First-principles data

Crystal  Symmetry  Case  Method  Remark  Result
RuAl intermetallic  Pm-3m  vacancy-mediated antimony diffusion, on Al's site, paired with a vacancy of Al  PBEsol on r2SCAN geometries  not checked against measurements; a structure wasn't relaxed in its final electronic state; activation energies built on it missed their lab check  3D migration barrier 3.42 eV; highest saddle-point energy for solute jumps, relative to the most stable solute–vacancy pair 3.42 eV
molybdenum carbide (MoC)  P-6m2  vacancy-mediated sodium diffusion, on Mo's site, paired with a vacancy of Mo  optB86b-vdW on r2SCAN geometries  not checked against measurements; activation energies built on it missed their lab check  E_m in the (001) plane 3.42 eV; E_m (3D), upper bound 3.85 eV; highest saddle-point energy for solute jumps, relative to the most stable solute–vacancy pair 1.36 eV
Mo3Al  Pm-3n  Y migration by the vacancy mechanism, on Mo's site, paired with a vacancy of Mo  r2SCAN meta-GGA  not checked against measurements; activation energies built on it missed their lab check  migration barrier E_m (∥ [010]) 4.70 eV; E_m (3D), upper bound 4.83 eV; highest saddle-point energy for solute jumps, relative to the most stable solute–vacancy pair 4.70 eV
zirconium nitride (ZrN)  Fm-3m  vacancy-mediated potassium diffusion, on Zr's site, paired with a vacancy of Zr  RPBE on r2SCAN geometries  not checked against measurements; activation energies built on it missed their lab check  3D migration barrier 3.92 eV; highest saddle-point energy for solute jumps, relative to the most stable solute–vacancy pair 2.22 eV
Ta4N5  I4/m  Pt migration by the interstitial mechanism  PBEsol on r2SCAN geometries  not checked against measurements  migration barrier E_m (∥ [001]) 4.65 eV; E_m (3D), upper bound 4.65 eV; transition-state solution energy of Pt, highest saddle, vs. elemental bulk Pt 9.11 eV
niobium carbide (NbC)  Fm-3m  vacancy-mediated antimony diffusion, on Nb's site, paired with a vacancy of Nb  RPBE on r2SCAN geometries  not checked against measurements; the ideal crystal is unstable in this method; activation energies built on it missed their lab check  3D migration barrier 4.60 eV; highest saddle-point energy for solute jumps, relative to the most stable solute–vacancy pair 2.43 eV
RuTi intermetallic  Pm-3m  vacancy-mediated chromium diffusion, on Ru's site, paired with a vacancy of Ru  optB86b-vdW on r2SCAN geometries  not checked against measurements; an upper bound; activation energies built on it missed their lab check  3D migration barrier 4.06 eV; highest saddle-point energy for solute jumps, relative to the most stable solute–vacancy pair 3.47 eV
Nb2N  P-31m  V migration by the vacancy mechanism, on Nb's site, paired with a vacancy of Nb  PBEsol on r2SCAN geometries  not checked against measurements; activation energies built on it missed their lab check  E_m in the (001) plane 3.04 eV; E_m (3D), upper bound 3.68 eV; highest saddle-point energy for solute jumps, relative to the most stable solute–vacancy pair 2.96 eV
tantalum nitride (Ta4N3)  I4/mmm  migration of the tungsten interstitial, vacancy-ordered rock-salt structure  HSE06 on r2SCAN geometries  not checked against measurements; a hybrid on so coarse a k-mesh is unreliable in a metal  E_m in the (001) plane 2.58 eV
CoSi2  Fm-3m  Sb migration by the vacancy mechanism, on Si's site, paired with a vacancy of Si  optB86b-vdW on r2SCAN geometries  not checked against measurements; an upper bound; activation energies built on it missed their lab check  3D migration barrier 1.60 eV; highest saddle-point energy for solute jumps, relative to the most stable solute–vacancy pair 1.13 eV
RhAl intermetallic  Pm-3m  vacancy-mediated iridium diffusion, starting from Ir on Al's site and a vacancy of Al, whose lowest pair has Ir moved to Rh's site  r2SCAN meta-GGA  not checked against measurements; an upper bound; activation energies built on it missed their lab check  3D migration barrier 2.39 eV; highest saddle-point energy for solute jumps, relative to the most stable solute–vacancy pair 2.03 eV
cubic Y2O3  -  migration of the beryllium interstitial, path: the lowest for long-range travel, charge +2  DFT (PBEsol)  not checked against measurements  migration barrier 1.84 eV